Simulation summary

Ruddlesden-Popper PbBa$_{2}$O$_{4}$
functional: DFT (r2SCAN)
lattice constant a: 4.333 Å
lattice constant c: 13.27 Å
density: 7.277 g/cm³
mean distance to the nearest neighbour: 2.276 Å
mean distance from Pb to its 6 nearest neighbours: 2.165 Å
expt.: a = 4.305, c = 13.273 Å (K2MgF4 type), density 7.34 g/cm³ (tetragonal)

NiCoTe$_{2}$ [P-3m1], Te-site Sb, dopant: Sb, 8.33%
functional: DFT (PBE)
lattice constant a: 3.993 Å
lattice constant c: 5.278 Å
mean distance from the doped site to its 6 nearest neighbours: 2.639 Å
change in volume per atom: -0.490 %